Calculated properties

| formula | space group | theory | remark | result |
|---|---|---|---|---|
| LiY2AgSe4 | P2/m | r²SCAN shifted to the HSE06 gap | - | long-wavelength index of refraction 2.57; electronic part of the relative permittivity (ε$_{el}$) 6.60; real part of the complex refractive index at 589 nm 2.77; birefringence Δn at long wavelengths 0.096; birefringence at a wavelength of 589 nm 0.141; optical absorption edge at 1 μm⁻¹ (direct transitions only) 2.95 eV |
| Sr$_5$Ag$_2$Sn | I4/mcm, no. 140 | r2SCAN | metallic, and in good metals electrons carry most of the heat | Pugh ratio (K/G) 1.95; speed of sound (longitudinal) 3.19 km/s; speed of sound (transverse waves) 1.76 km/s; Debye-averaged speed of sound 1.96 km/s; θ$_{Debye}$ 177 K; minimum lattice thermal conductivity 0.34 W m⁻¹ K⁻¹ |
| CsRb2GdF6 | C2/m | r²SCAN shifted to the HSE06 gap | - | optical absorption edge at 1 μm⁻¹ (direct transitions only) 8.27 eV; calculated absorption threshold measured from the band-gap energy 0.63 eV; optical absorption edge at 10 μm⁻¹ (direct transitions only) 9.16 eV; direct absorption coefficient at 589 nm 0.00 per μm; ideal solar cell efficiency η (thickness L = 0.5 μm, direct absorption) 0.0 % |
| Ag$_3$TeSe$_3$Cl | R3m, no. 160 | r²SCAN+rVV10 | - | nearest-neighbour Te–Se distance 2.53 Å; nearest-neighbour Ag–Se distance 2.59 Å; nearest-neighbour Ag–Cl distance 2.67 Å |
| C$_4$H$_8$CuO$_6$ | P$\bar{1}$, no. 2 | r²SCAN+rVV10 | - | nearest-neighbour H–O distance 0.97 Å; nearest-neighbour H–C distance 1.09 Å; nearest-neighbour C–O distance 1.26 Å; nearest-neighbour Cu–O distance 1.95 Å |
| CaTi2F10 | C2 | r2SCAN | - | mass density 2.65 g/cm^3 |
| NaNpTiO$_5$ | C2/c, no. 15 | r²SCAN shifted to the HSE06 gap | - | refractive index at 589 nm for light polarized almost perpendicular to the bc plane 1.93; n$_b$(589 nm) 1.97; n at 589 nm along the indicatrix axis 8° from the crystallographic c axis 2.09 |
| W$_2$NiIr$_9$ | P4/mmm, no. 123 | r2SCAN | - | abs(m$_{spin}$) on Ni (SOC) 0.75 Bohr magnetons |
| Ba2ZnBiSb | P21/m | r²SCAN+rVV10 | - | n(Bi 6p) per atom summed over filled states 4.7; Bi 6p-band center vs. VBM (occupied states) -1.93 eV; n(Sb 5s) per atom summed over filled states 1.8; Sb 5s-band center vs. VBM (occupied states) -8.40 eV; n(Sb 5p) per atom summed over filled states 4.8; Sb 5p-band center vs. VBM (occupied states) -1.34 eV |
| Na$_2$V(CO$_3$)(PO$_4$) | P2$_1$, no. 4 | r²SCAN+U | - | E$_{hull}$ 18 meV atom⁻¹; mass density 2.82 g/cm^3 |
| LiBa$_2$Si$_3$ | Fddd, no. 70 | r2SCAN | - | Pugh ratio (K/G) 1.32; speed of sound (longitudinal) 4.75 km/s; speed of sound (transverse waves) 2.92 km/s; Debye-averaged speed of sound 3.22 km/s; θ$_{Debye}$ 319 K; minimum lattice thermal conductivity 0.65 W m⁻¹ K⁻¹ |
| Ba$_4$GeBi | C2/c, no. 15 | r2SCAN | - | DOS at the Fermi level 0.45 per eV per atom |
| BaAg3As2 | C2/m | r2SCAN | - | n(As 4p) per atom summed over filled states 4.3; barycentre of the filled part of the As 4p band referenced to the Fermi energy -2.91 eV |
| Pd$_4$Te | P$\bar{4}$2$_1$c, no. 114 | r2SCAN | - | intraband plasma frequency 2.67 eV; root mean square (RMS) electron velocity on the Fermi surface 3.41 ×10⁵ m/s; ρ$_{0λ}$ product 24.8 ×10⁻¹⁶ Ω m²; plasma frequency along the direction where it is lowest 2.40 eV; Drude plasma energy (maximum over directions) 2.80 eV; resistivity × MFP along the best axis 22.0 ×10⁻¹⁶ Ω m² |
| Hf$_4$GaPN$_2$ | P$\bar{6}$m2, no. 187 | r2SCAN | - | Im ε$_{inter}$ at ħω = 3 eV 20; Im ε$_{inter}$ at ħω = 5 eV 6.4 |
| NiPd$_8$Cu$_2$ | C2/m, no. 12 | r2SCAN | - | intraband plasma frequency 4.18 eV; root mean square (RMS) electron velocity on the Fermi surface 3.21 ×10⁵ m/s; ρ$_{0λ}$ product 12.4 ×10⁻¹⁶ Ω m²; plasma frequency along the direction where it is lowest 3.81 eV; Drude plasma energy (maximum over directions) 4.45 eV; resistivity × MFP along the best axis 10.9 ×10⁻¹⁶ Ω m² |